DFT results

compound, functional, distance to the nearest Zr atom (at the easiest hop's saddle) [Å], height above the clean surface's outermost atom (at the easiest hop's saddle) [Å], magnitude of its Hirshfeld spin moment (at the easiest hop's saddle) [μB]
individual In atom on the (0001) surface of Zr, DFT-PBEsol, 2.84, 2.26, 0.00